When CaFeNiSi₂ [C2, no. 5] is calculated with OFR2 (remark: doubtful: it includes the strain energy of another functional's geometry), the total-energy difference E − E(ordered I-4m2) is 3.768 meV atom⁻¹.

When Sn₃GeSi₂ [C222₁, no. 20] is calculated with DFT-PBEsol (remark: doubtful: it relaxed to a cell whose proportions differ from the given one's by over 8%), the total-energy difference E − E(ordered I-4m2) is -0.577 meV atom⁻¹.

We ran r2SCAN-L on Au₃AgIn₃Sb₂ [C222, no. 21] (remark: doubtful: it includes the strain energy of another functional's geometry) and found that its total-energy difference E − E(ordered I-4m2) is 2.185 meV atom⁻¹.

We ran RPA@PBEsol on CrHfCN [Fdd2, no. 43] (remark: doubtful: it includes the strain energy of another functional's geometry) and found that its total-energy difference E − E(ordered I-4m2) is -3.661 meV atom⁻¹.

We ran BEEF-vdW on BaFeCoP₂ [F222, no. 22] (remark: doubtful: it includes the strain energy of another functional's geometry) and found that its total-energy difference E − E(ordered I-4m2) is 0.075 meV atom⁻¹.

When In2Ga2AlSb5 [C2221] is calculated with DFT-HSE06, the total-energy difference E − E(ordered I-4m2) is -2.132 meV atom⁻¹.

When LaPdPtGe2 [F222] (F222 order) is calculated with DFT-HSE06 (remark: doubtful: it includes the strain energy of another functional's geometry), the total-energy difference E − E(ordered I-4m2) is 2.573 meV atom⁻¹.

We ran DFT-HSE06 on ordered In₀.₂Ga₀.₄Al₀.₄P [C222₁, no. 20] and found that its total-energy difference E − E(ordered I-4m2) is -4.444 meV atom⁻¹.

We ran OFR2 on BaZnGa₂Ge [C2, no. 5] (remark: doubtful: it includes the strain energy of another functional's geometry) and found that its total-energy difference E − E(ordered I-4m2) is -10.79 meV atom⁻¹.

We ran DFT-r2SCAN on MgLaZn₂In [C2, no. 5] (remark: doubtful: it includes the strain energy of another functional's geometry) and found that its total-energy difference E − E(ordered I-4m2) is 22.10 meV atom⁻¹.